Calculated properties

When In on Ga's site next to a vacancy of Ga in zinc-blende GaAs [F-43m] is calculated with r2SCAN (remark: In_Ga–v_Ga can rearrange into a lower defect), the lowest energy found at a separation of 5.67 Å relative to the nearest-neighbor pair (charge state -3) is 0.04 eV.
We ran r2SCAN on a F_C-Al_Si pair in 4H-SiC [P63mc] and found that its lowest energy found at a separation of 3.61 Å relative to the nearest-neighbor pair (charge state +2) is 1.03 eV.
When S on Si's site next to Sn on Si's site in diamond cubic Si [Fd-3m] is calculated with r2SCAN, the lowest energy found at a separation of 3.85 Å relative to the nearest-neighbor pair (charge state +2) is 0.43 eV, the lowest energy found at a separation of 4.52 Å relative to the nearest-neighbor pair (charge state +2) is 0.47 eV and the lowest energy found at a separation of 5.45 Å relative to the nearest-neighbor pair (charge state +2) is 0.46 eV.
When an As_N-As_N pair in GaN is calculated with r2SCAN, the lowest energy found at a separation of 4.5 Å relative to the nearest-neighbor pair (charge state 0) is -0.11 eV.
When S on O's site next to Sn on Zn's site in wurtzite ZnO [P63mc] is calculated with r2SCAN, the lowest energy found at a separation of 3.23 Å relative to the nearest-neighbor pair (charge state +2) is -0.20 eV, the lowest energy found at a separation of 3.79 Å relative to the nearest-neighbor pair (charge state +2) is -0.04 eV and the lowest energy found at a separation of 4.57 Å relative to the nearest-neighbor pair (charge state +2) is 0.00 eV.
When an In_Hf-In_Hf pair in m-HfO2 is calculated with r2SCAN, the lowest energy found at a separation of 4.54 Å relative to the nearest-neighbor pair (charge state -2) is -0.03 eV.
When an Y_Zr-Ge_Zr pair in baddeleyite (ZrO2) is calculated with r2SCAN, the lowest energy found at a separation of 4.56 Å relative to the nearest-neighbor pair (charge state -1) is 0.32 eV.